Computed values

- orthorhombic AsGa₂In₂P₃ in Amm2, no. 38, Ti-for-In substitution (TiIn), substitution level 1/8: hybrid DFT (HSE06) (remark: doubtful: it includes the strain energy of another functional's geometry) ΔE_sub -0.4 eV
- As2Se3 in C2/m, Ir substituting for As (3-fold site), 1 in 12: hybrid DFT (HSE06) (remark: doubtful: it includes the strain energy of another functional's geometry) ΔE_sub 0.2 eV
- BaSr, thin (101̄0)-oriented layer, thickness: approx. 11 Å: HSEsol calculated bandgap energy 0.0 eV
- monoclinic S₂SeTe₂Zn₅ in Cm, no. 8, (010) slab, 6.0 Å thick film: DFT (LDA) EA 3.7 eV
- rhombohedral AuBi₄Pd₂ in R3̄m, no. 166, (101̄1) slab, 11.8 Å thick film: r2SCAN+SOC (remark: doubtful) electronic DOS in a window of about ±0.2 eV centered on the Fermi energy 0.327 states/eV per atom
- Ti3MoCo2, (101) film, about 9 Å thick ({310} on the underlying cubic axes), with Ir for the outermost Co: DFT-PBEsol vacuum work function 4.3 eV
- monoclinic Ag₂GeSr₂ in C2/c, no. 15: PET-OMat-S (machine-learned potential) volume per atom 27 A^3/atom
- orthorhombic AlCaGaZn₂ in Imm2, no. 44, (100) slab, 8.1 Å thick film: hybrid DFT (HSE06) calculated bandgap energy 0.0 eV